Calculated properties

formula & symmetry & system & theory & remark & result \\
\hline
zinc-blende GaP & F-43m & O on P's site next to Te on P's site, charge +1, spin 1/2, about C1 symmetry & HSE06 & this charge is never the stable one & sum of Ga atomic spin populations 0.61 electrons; sum of O atomic spin populations 0.10 electrons; sum of P atomic spin populations 0.29 electrons; sum of Te atomic spin populations 0.01 electrons \\
GaN & - & point defect Rh$_{\mathrm{Ga}}$, +1 charge state, S = 1/2, symmetry close to C1 & PBEsol on HSE06 geometries & - & sum of Ga atomic spin populations 0.06 electrons; sum of N atomic spin populations 0.43 electrons; sum of Rh atomic spin populations 0.51 electrons \\
rutile SnO$_{2}$ & - & Ga$_{\mathrm{Sn}}$–Ga$_{\mathrm{Sn}}$ center, Q = -1, S = 1/2, point group ~Cs & PBEsol on HSE06 geometries & - & sum of Ga atomic spin populations -0.01 electrons; sum of O atomic spin populations 1.03 electrons; sum of Sn atomic spin populations -0.02 electrons \\